Simulation summary

* substrate-free ZrO2 film with a thickness of 6 cation layers, cut parallel to the (001) plane of the polar Pca21 crystal, polar axis: c, cell: 1x2 (53 Å²), adsorbates per cell: 2 each of OH⁻ (positive face) and H⁺ (negative face), dopants per cell: 1 Ba on Zr sites (middle layers), O vacancies per cell: 1: LDA on r²SCAN+rVV10 geometries (remark: not checked against measurements) solution energy (taking up rock-salt BaO and giving off monoclinic ZrO2) 0.166 eV per Ba
* a free-standing (101) film of 6 cation layers cut from anatase (I41/amd) TiO2, 2×1 cell, bare, doped with 1 Ba for Ti and 1 O vacancy per 39 Å² cell, dopants in the middle layers: one-shot HSE06 on r²SCAN+rVV10 orbitals and geometries (remark: not checked against measurements) solution energy (taking up rock-salt BaO and giving off rutile TiO2) 1.041 eV per Ba